Calculated properties

With DFT (PBEsol), we obtain for Na3In (Fm-3m, No. 225) (at the lattice parameters of Na3Hg) a density of states within about 0.2 eV of the Fermi energy of 0.555 states/eV per atom and a mean magnitude of the group velocity on the Fermi surface of 6.475 10⁵ m/s.
Calculations on Mg2BrCl3 (P-1) with DFT (r2SCAN) yield a theoretical bandgap energy of 5.91 eV.